{"compound": "TaRe3S4Te4", "space_group": "R3m", "method": "mBEEF", "average DOS within approximately ±0.4 eV of the Fermi level [states/eV per atom]": 0.357}
{"compound": "Ca2LaSbO6(001) surface", "space_group": "P2_1/c", "system": "d_slab = 4.1 Å", "method": "DFT-r2SCAN", "ionization energy [eV]": 3.93}
{"compound": "fluorite-type CoSi2", "space_group": "Fm-3m", "system": "Cd substituting for Si, 25% Cd", "method": "TPSS", "average DOS within approximately ±0.4 eV of the Fermi level [states/eV per atom]": 0.586}
{"compound": "PTO", "space_group": "P2_1/m", "method": "HSE06+D3", "mean interatomic distance between titanium and its 6 nearest neighbouring atoms [Å]": 1.990}
{"compound": "Ru6Co6Cu3Ni", "space_group": "Fmm2", "method": "PET-OMat-S (machine-learned potential)", "isotropic aggregate VS [km/s]": 2.885, "elastic Debye temperature θD [K]": 416.3}
{"compound": "CsAgO", "space_group": "I4/mmm", "method": "DFT-HSE06", "calculated band gap Eg [eV]": 2.72}
{"compound": "wurtzite cadmium selenide", "space_group": "P6_3mc", "method": "DD-RSH-CAM", "remark": "doubtful: differences from other cells or methods may come from unequal k-meshes, smearings or other settings", "calculated widest band gap in the vicinity of the Fermi level [eV]": 1.973, "calculated gap between the highest occupied and lowest unoccupied levels [eV]": 1.973, "measured": "band gap = 1.8 eV (hexagonal)"}
{"compound": "Ba2SrReO6", "space_group": "C2/m", "system": "neutral oxygen self-interstitial, 30 atoms/cell", "method": "DFT-PBEsol", "average DOS within approximately ±0.4 eV of the Fermi level [states/eV per atom]": 0.314}